Simulation summary

According to rev-vdW-DF2, the reaction MoOCl3* + Si* → MoOCl2* + SiCl* on Mo(110) has a d(Mo–Cl) at the transition state for the bond being cleaved of 4.22 Å, a length of the forming Cl-Si bond in the transition state of 2.20 Å, a magnitude of the imaginary vibrational wavenumber at the saddle point, slab kept rigid of 67 cm^-1, a net Bader charge of the adsorbate at the transition state of -2.08 e and a zero-point vibrational energy correction to the forward reaction barrier of -0.01 eV.
According to ωB97M-V//ωB97X-D3(BJ), gaseous WH2Cl3⁺ (cation of: trichlorodihydridotungsten) has a spin multiplicity of the lowest electronic state of 1.
According to transition-state theory on optB88-vdW//r2SCAN+rVV10 (no better than guessing on published processes), the initial uptake of tricarbonyl(trimethylenemethane)ruthenium after the inhibitor ethanol (100 Pa; a layer with a one-molecule gap in each cell wherever it stays) on bare Mo(110) vs. a-SiO2 (4.1 OH/nm²) (precursor partial pressure 10 Pa) (remark: r2SCAN+rVV10 missed its lab check on sticking probabilities; first steps on ideal surfaces, not a film's selectivity; one patch of a glass that a learned potential made; the reference surface relaxed to a lower form; the slab has a lower form; this approach missed its lab check on selectivity; uptake on Mo(110) is rough) has an orders of magnitude by which uptake on Mo(110) is faster than on SiO2 at 150 °C of -7.7.
According to r2SCAN + Landauer transport, the Σ57 (227)[1-10] symmetric tilt grain boundary in fcc Ir (remark: this method missed its lab check; may include another fault beside the boundary) has an area-normalized resistance of 0.433 fΩ m², an average electron reflection coefficient of 47.0 % and an area-normalised Landauer conductance, G/A of 1.085 ×10¹⁵ S/m².